Computed values

According to DD-r2SCANH, Al₂S₃ (Cc) has an excess of the least direct gap over the band gap by DD-r2SCANH of 0.12 eV.